Formula; Symmetry; Case; Functional; Result; observed
stannite Cu2ZnSiS4; I-42m; -; HSE06 hybrid DFT; "calculated smallest direct band-gap energy Eg,dir 2.53 eV; calculated density 3.96 g/cm³; signed distance to the hull of all other phases (positive above) 8 meV atom⁻¹"; "Cu2ZnSiS4 (orthorhombic wurtz-stannite, Pmn21): density = 3.97 g/cm³ (calculated from X-ray cell); Cu2ZnSiS4 (wurtz-stannite, Pmn21): smallest direct gap = 3.48 eV (single crystal, E parallel to c, extrapolated to 0 K, piezoreflectance)"
YNbF6; Imm2, #44; -; r2SCAN meta-GGA; calculated energy gap 0.38 eV; -
ScHSe; P-6m2; -; r²SCAN+rVV10; net magnetic moment μ 0.00 μ_B/atom; -
CrSi2O5; C2/m, #12; -; r²SCAN+U; mean atomic volume 15.0 Å³ per atom; -
YNiZn4; Cccm, #66; -; a learned potential, Reuss's bound at 300 K, on a structure that the potential relaxed and DFT didn't; bulk modulus in the Reuss approximation at room temperature computed with a machine-learned force field 89.9 GPa; -
Ga5C4; P-1; -; r2SCAN meta-GGA; mean atomic volume 14.9 Å³ per atom; -
CrWF6; P2_1/m, #11; (101) surface; r²SCAN+U; surface formation energy 0.82 J/m2; -
Al2NbO5; Pnnm, #58; -; r2SCAN meta-GGA; mean atomic volume 10.8 Å³ per atom; -